We ran RPBE//rev-vdW-DF2 on the reaction Rh(C2H4)2(acac)* + H* → Rh(C2H4)2* + Hacac* on Rh(211) (Hacac: acetylacetone (enol), acac: acetylacetonate) (remark: this method puts whole depositions too far uphill; a pose with a barely broken bond is lower) and found that its energy change of the surface reaction, each species adsorbed on its own is -1.35 eV.
We ran HSE06 on the point defect Mg_i in triclinic ordered Hf0.5Zr0.5O2 (P-1) (alloy with an ordered atomic arrangement) (remark: the guest may have taken a host atom's site; this charge state isn't settled) and found that its nearest-neighbor Mg-O distance (charge state -2) is 1.94 Å.
When an O atom (bonded to C, and to Ti of the surface; O-C 1.17 Å, O-surface Ti 2.45 Å; one of 3 alike) of intact adsorbed W(CO)6 on clean (100) surface of TiN (surface concentration Γ = 0.86 nm⁻²) is calculated with PBEsol ΔSCF on r²SCAN+rVV10 geometries (remark: its lab check passed, but had no case like this), the binding energy Eb of the oxygen 1s level with respect to the Fermi energy after calibration to one experimental line is 533.28 eV.
When the reactant complex of the gas-phase abstraction MoO2Cl2 + CH3 → MoO2Cl + CH3Cl (doublet) is calculated with ωB97M-V//ωB97X-D3(BJ) (remark: not checked against measurements), the enthalpy change from the free reactants at 298 K is -7.6 kJ mol⁻¹.
We ran r²SCAN on r²SCAN+rVV10 geometries on a surface Al atom (bonded to 3 O, and to F of the adsorbate; 0.4 Å above the adsorbate-free surface's top heavy atom; one of 2 alike) beside reacted NF3 (split into NO (with O from the slab, with no bond to the surface) and 3 × F (on Al)) on bare α-Al2O3 (0001) substrate (surface concentration Γ = 0.73 nm⁻²) (remark: other products may be lower) and found that its Al Bader charge (ground state) is 2.49 e, its final-state Bader charge of Al, including the core-hole charge is 3.00 e and its spread of initial-state Al 2p3/2 binding-energy shifts over like sites (maximum minus minimum) is 0.26 eV.
When the recoil ejection of F from the surface of initially bare α-quartz SiO2(0001), closed by siloxane bridges, then modified (added HF: 0.7 per nm²) (kick along the outward normal to the F atom, which has 1 F-Si bond to the surface and is outermost, 1.44 nm² cell at 0 K) is calculated with PBEsol on r²SCAN geometries (remark: not checked against measurements), the unrelaxed removal energy of neutral F (all atoms fixed) is 7.38 eV.
We ran transition-state theory on optB88-vdW//r²SCAN+rVV10 (no better than guessing on published processes) on the initial uptake of bis(cyclopentadienyl)dihydridomolybdenum with no inhibitor on bare Mo(110) versus amorphous SiO2 with 4.1 OH per nm² (precursor at 10 Pa) (remark: r2SCAN+rVV10 missed its lab check on sticking probabilities; first steps on ideal surfaces, not a film's selectivity; one patch of a glass that a learned potential made; the slab has a lower form; this approach missed its lab check on selectivity; uptake on Mo(110) may be too high; uptake on SiO2 may be too high) and found that its log10 of the uptake selectivity for Mo(110) over SiO2 (ratio of rates) at 350 °C is 3.4.
When the point defect P_O in monoclinic Ga2O3 (Wyckoff position 4i, 3-fold coordinated by Ga, average bond length 1.87 Å) is calculated with HSE06, the nearest-neighbor P-O distance (charge state +5) is 1.58 Å, the off-centre displacement of the P atom at charge +5 is 1.35 Å, the nearest-neighbor P-O distance (charge state +1) is 1.72 Å, the off-centre displacement of the P atom at charge +1 is 0.58 Å, the nearest-neighbor P-Ga distance (charge state -1) is 2.17 Å and the off-centre displacement of the P atom at charge -1 is 0.57 Å.
We ran r²SCAN+rVV10 on a t-HfO2 (112) slab in vacuum (P42/nmc, 8 cation layers) (orientation given for a 3.6 × 3.6 × 5.2 Å bulk cell, each surface carrying 3 adsorbed H2O per 36 Å²) (remark: not checked against measurements) and found that its E(parent bulk) − E(monoclinic P21/c bulk) is 127.8 meV per cation.
We ran HSE06 on r²SCAN+rVV10 geometries on HfO2 in the polar orthorhombic Pca2₁ phase with Al on 12.5% of the cation sublattice, layered by filling adjacent cation planes ⊥ b in turn, and charge-compensating vacancies on 3.12% of O sites (unstressed, Hf28Al4O62 simulation cell, polarization switching of 32 f.u. along the lowest unconstrained path identified) and found that its calculated band gap (at the transition state) is 5.62 eV.
We ran ωB97M(2)//PBE0-D3(BJ) on the gas-phase reaction Rh(iPr-amd)(CO)2 → Rh(iPr-amd)(CO) + CO (iPr-amd: N,N'-diisopropylacetamidinato) (remark: not checked against measurements) and found that its enthalpy of bond dissociation at 298 K is 224.7 kJ mol⁻¹.
When gaseous Ru(CO)4(N2) (name: tetracarbonyl(dinitrogen)ruthenium) is calculated with binary-encounter-Bethe (BEB) theory on Hartree-Fock orbitals with an ωB97M-V threshold (remark: not checked against measurements; Hartree-Fock's electronic state may differ from DFT's), the ⟨σ_ion v⟩ for Maxwellian electrons at kT_e = 2 eV is 6.1e-16 m³/s, the ⟨σ_ion v⟩ for Maxwellian electrons at kT_e = 3 eV is 3.6e-15 m³/s, the ⟨σ_ion v⟩ for Maxwellian electrons at kT_e = 5 eV is 2e-14 m³/s and the ⟨σ_ion v⟩ for Maxwellian electrons at kT_e = 10 eV is 1e-13 m³/s.
When SiCl4 adsorbed on β-Si3N4(0001) with 6.0 NH2 and 6.0 NH per nm² (coverage 0.67 per nm², intact) is calculated with rev-vdW-DF2//r²SCAN+rVV10 (remark: not checked against measurements), the adsorption energy, negative when adsorption is favourable is -0.36 eV.
When dissociation of adsorbed AlF2I into adsorbed AlF2 and an adsorbed I atom on Al-terminated γ-TiAl(110) is calculated with r²SCAN+rVV10//rev-vdW-DF2 (remark: the same calculation in rev-vdW-DF2 missed its lab check; the slab's lower magnetic state isn't used; the top lies below the separated reactants or products), the activation barrier relative to the adsorbed reactant is 0.30 eV and the apparent activation energy relative to the gas-phase reactant is -2.25 eV.
When grain boundary diffusion of Cl in bcc W along the Σ3(111)[1-10] symmetric tilt boundary is calculated with r²SCAN (remark: this method missed its lab check), the Q ∥ [1-10] (incl. any defect formation) is 1.67 eV, the Q ∥ [11-2] (incl. any defect formation) is 1.67 eV, the change in diffusion activation energy from bulk to boundary (direction of lowest activation energy) is -2.31 eV and the lowest grain-boundary diffusion activation energy relative to bulk, including the segregation energy is -4.80 eV.
When the gas-phase dissociative electron attachment e⁻ + SbH2(OEt) → SbH(OEt)⁻ + H is calculated with ωB97M-V//ωB97X-D3(BJ) (remark: not checked against measurements), the 0 K thermochemical threshold energy is 1.48 eV.